{"formula": "an extra Br atom in amorphous Ta2N", "case": "mean over cells, at the highest saddle of the easiest endless path", "xc": "r²SCAN", "remark": "a learned potential made the glass", "minimum Br–host separation [angstrom]": 2.47, "coordination of Br": 7.3}